Computed values

tetragonal ScRhPt2 (P4/mmm, no. 123), neutral antisite Pt on the Sc sublattice, 32-atom host supercell, chemical potentials taken from the elemental phases
functional: DFT-PBEsol
formation energy: 3.8 eV

rhombohedral Ti2Se3 (R-3c, no. 167), (10-11) slab, 5.2 Å slab
functional: HSEsol
ionization potential: 5.2 eV

rhombohedral CoPt2Ni2 (R3m, no. 160), neutral O interstitial, supercell size: 35 atoms
functional: DFT-r2SCAN
density of states within about 0.4 eV of the Fermi level: 0.912 states/eV per atom
spin polarisation near the Fermi level: -54.92 %
net spin moment of the cell: 29.35 μB
largest spin moment on one atom: 2.118 μB

rock-salt SnTe (Fm-3m)
functional: DFT-HSE06
theoretical gap between filled and empty levels: 0.131 eV

monoclinic NaLiH6Si4O12 (Cc, no. 9)
functional: DFT-HSE06
theoretical band gap: 7.0 eV

CdI2-type CaI2
functional: r2SCAN+D3(BJ)
electron effective mass: 0.74 m_e

CoPt2Ni, (100)-oriented slab, ~9 Å thick ({110} of the parent tetragonal lattice)
functional: HISS
work function: 4.8 eV

trigonal Ba3Ti2SnO9 (P-3m1, no. 164), neutral Ba vacancy defect (site 2 of 2), 30-atom host supercell, chemical potentials taken from the elemental phases
functional: DFT-r2SCAN
formation energy: 9.8 eV

monoclinic PtPdZn4 (C2/m, no. 12), (100) slab, 16.2 Å slab
functional: DFT-PBEsol
surface energy: 1.1 J/m2

rhombohedral Ba2Pd6AlSb (R-3m, no. 166), (11-20) slab, 6.8 Å slab
functional: DFT-r2SCAN
remark: doubtful: the cells may differ in a second way, such as a distortion that only some of them made, so their differences needn't come from the stated change
density of states within about 0.2 eV of the Fermi level: 0.385 states/eV per atom

tetragonal La3W2N6 (I4/mmm, no. 139), (101) slab, 3.9 Å slab
functional: DFT-r2SCAN
work function: 2.2 eV

monoclinic InGa2P3 (C2, no. 5), (100) slab, 11.8 Å slab
functional: DFT-PBEsol
electron affinity: 4.1 eV

tetragonal CaLa2InO (P4/mmm, no. 123), neutral O vacancy defect, supercell size: 30 atoms
functional: DFT-r2SCAN
density of states within about 0.4 eV of the Fermi level: 0.582 states/eV per atom

rhombohedral KUF6 (R-3, no. 148), (11-20) slab, 3.8 Å slab
functional: DFT-r2SCAN
surface energy: 0.1 J/m2

monoclinic BaZrWN4 (P21/m, no. 11), neutral antisite W on the Zr sublattice, 28-atom host supercell, chemical potentials taken from the elemental phases
functional: SevenNet-l3i5 (machine-learned potential)
formation energy: 3.6 eV

Rh3Sn4 (R-3m), (10-11) surface, 10.5 Å film
functional: r2SCAN+rVV10
density of states within about 0.2 eV of the Fermi level: 0.525 states/eV per atom